Calculated properties

Within WC, Co$_2$GaGe (Fm$\bar{3}$m) (+2.25% strain applied along the [111] axis) is found to have an orbital magnetic moment of the most magnetic element of 0.026 μB.
Mn$_2$CdGa (P4/mmm) was studied in DFT-LDA, where its orbital magnetic moment of the most magnetic element equals 0.025 μB.
Within DFT (PBEsol), inverse Heusler Mn$_2$CoGe (-2.25% biaxial strain in (001), no Poisson relaxation) is found to have an orbital magnetic moment of the most magnetic element of 0.016 μB, a strain energy E$_s$ of 18.13 meV/atom and an average in-plane stress (σ$_{xx}$ + σ$_{yy}$)/2 (tensile > 0) of -11.86 GPa.
Within DFT (PBEsol), FeCo2PtN (P4/mmm) is found to have an orbital magnetic moment of the most magnetic element of 0.035 μB, a ν (Hill average) of 0.298, a polycrystalline longitudinal sound velocity of 5.947 km/s, a v$_t$ (polycrystal) of 3.188 km/s and a Debye temperature derived from elastic moduli of 481.4 K.